Calculated properties

## Si(111) capped by a monolayer of H, one on each topmost Si, etch step (*Si)3SiH + CF2(g) → (*Si)2SiH-CF2-*Si (CF2 inserting into the Si-Si back bond), surface unit cell of 1.15 nm²
RPBE//r²SCAN+rVV10 results
remark: not checked against measurements
adsorption energy of the unreacted molecule (negative = exothermic): 0.11 eV
reaction energy referenced to the separated reactants: -0.35 eV

## H-covered, 2×2-reconstructed InP(001) surface, reaction CH3(g) + H* → CH4(g) (abstraction by a radical) at a surface P atom, 1.39 nm² periodic cell with one H atom on every dimer
r²SCAN+rVV10 results
remark: not checked against measurements
precursor-state adsorption energy before reaction (negative = bound): -0.13 eV
reaction energy from separated reactants to separated products: -1.36 eV
product-complex energy relative to the separated reactants (products adsorbed, not yet desorbed): -1.56 eV
desorption energy of the gaseous product: 0.20 eV

## α-cristobalite SiO2(101) with 4.9 single silanols per nm², etch step (*O)3Si(NH2) + HCl(g) → (*O)2SiCl(NH2) + *OH (HCl breaking the Si-O back bond), 1.63 nm² cell
HSE06-D3(BJ)//r²SCAN+rVV10 with a ωB97M-V cluster correction results
remark: not checked against measurements
adsorption energy of the pre-reaction complex (negative if exothermic): -0.39 eV
ΔE_rxn from isolated reactants to product: 1.05 eV

## 4H-polytype SiC(000-1) otherwise covered by H, reaction SiCl3CH3(g) → SiCl2CH3* + Cl* (dissociative adsorption) at two neighbouring top atoms (bare C and bare C), surface cell area 0.98 nm²
RPBE//r²SCAN+rVV10 results
remark: not checked against measurements
precursor-state adsorption energy before reaction (negative = bound): 0.18 eV
energy of reaction, from isolated reactants to product: -1.07 eV

## amorphous-state AlOF, ligand transfer F* + Hacac → acac* + HF, which hands acac to a top Al atom (originally bonded to 4 F and 2 O), surface unit cell of 1.39 nm²
r²SCAN+rVV10 results
remark: not checked against measurements; one site of one small amorphous model; the starting site has a lower form
adsorption energy of the unreacted molecule (negative = exothermic): -1.43 eV
reaction energy from the separated reactants to the separated products, in the surface's lowest form found: -0.69 eV

## clean Si(001)-2×1, with one Ge atom in the nearest like top site that isn't bonded to the site, reaction SiH2Cl2(g) → SiHCl2* + H* (dissociative adsorption) at the two atoms of one dimer (bare Si and bare Si), 2.36 nm² cell
r²SCAN+rVV10 results
remark: not checked against measurements
precursor-state adsorption energy before reaction (negative = bound): -0.50 eV
energy of reaction, from isolated reactants to product: -2.37 eV

## non-crystalline InGaZnO4 bearing 6.9 surface OH groups per nm², reaction O-H* + SnMe4 → O-SnMe3* + CH4 (first ligand exchange), 1.16 nm² surface cell
r²SCAN+rVV10 results
remark: not checked against measurements; one patch of a glass that a learned potential made
energy of adsorption of the unreacted species (exothermic taken as negative): -0.73 eV
reaction energy from separated reactants to separated products: -1.40 eV
reaction energy ΔE from non-interacting reactants to adsorbed products, desorption not included: -1.42 eV
desorption energy of the gas-phase product: 0.02 eV

## (0001) surface of β-Si3N4 with 6.0 NH2 nm⁻² and 6.0 NH nm⁻², etch step (*N)SiF3 + PF5(g) → *N(PF4) + SiF4(g) (PF5 breaking the last Si-N back bond; once the site has reacted with 2 HF; the site also has a dative bond), surface unit cell of 1.50 nm²
rev-vdW-DF2//r²SCAN+rVV10 results
remark: not checked against measurements; the reference surface relaxed to a lower form
adsorption energy of the unreacted molecule (negative = exothermic): -0.22 eV

## Ge(100)-(2×1), with one OH and one H on each dimer, and every OH on the same side of the row, reaction O-H* + GaMe3 → O-GaMe2* + CH4 (first ligand exchange), 1.28 nm² cell
ωB97M-V//r²SCAN+rVV10 results
remark: not checked against measurements
precursor-state adsorption energy before reaction (negative = bound): -1.09 eV
reaction energy from separated reactants to separated products: -1.29 eV
reaction energy from separated reactants to separated products, best site found: -1.56 eV
product-complex energy relative to the separated reactants (products adsorbed, not yet desorbed): -1.49 eV
desorption energy of the gaseous product: 0.20 eV

## AlN(0001), with three F for every four top Al atoms, etch step *AlF + HF(g) → *AlF-F + H (on 1 N) (HF splitting its H-F bond), initial N–Al bond lengths of 1.91, 1.91, 1.91 and 1.91 Å for one N at the site, 1.00 nm² cell
rev-vdW-DF2//r²SCAN+rVV10 results
remark: not checked against measurements; the polar slab has an unscreened field
adsorption energy of the pre-reaction complex (negative if exothermic): -1.30 eV
ΔE_rxn from isolated reactants to product: -0.82 eV